Computed values

| Formula | Symmetry | Method | Result |
|---|---|---|---|
| MgScRhPt | F-43m | HSE06 | calculated band gap 0.00 eV |
| monoclinic Nb2FeTeS5 | Cm, no. 8 | r²SCAN+rVV10 | magnetic moment 0.27 μB per atom |
| cubic TiHfYKO6 | F-43m, no. 216 | PBEsol | lowest q = 0 optical phonon frequency ν_opt (minus sign if imaginary) -285.3 1/cm |
| Sr12Si3GeO4 | Pm | PBEsol | volume per atom 24.9 Å^3/atom |